trigonal Ac2AsH2I (space group P-3m1, #164) | r²SCAN shifted to the HSE06 gap | calculated onset above band gap 0.34 eV | onset of direct absorption at 10 per μm 2.63 eV | direct absorption at 589 nm 0.00 per μm | efficiency of an ideal solar cell 0.5 μm thick by direct absorption 11.0 %
hexagonal La3AgSnS7 (space group P63, #173) | DFT (r2SCAN) | hole mass (in the ab plane) 1.1 m_e | hole mass (along c) 3.7 m_e
orthorhombic ordered Na0.75Li0.25H (space group Cmmm, #65) | DFT (r2SCAN) | field gradient Vzz (Li) 0.036 ×10²¹ V/m² | field gradient's asymmetry (Li) 0.15 | quadrupole coupling size (Li) 0.035 MHz | highest NQR line (Li) 0.018 MHz
orthorhombic Cs2BiBr5 (space group Pnma, #62) | r²SCAN+rVV10 shifted to the HSE06 gap | onset of direct absorption at 1 per μm 3.88 eV | calculated onset above band gap 0.00 eV | onset of direct absorption at 10 per μm 3.96 eV | direct absorption at 589 nm 0.00 per μm | efficiency of an ideal solar cell 0.5 μm thick by direct absorption 0.1 %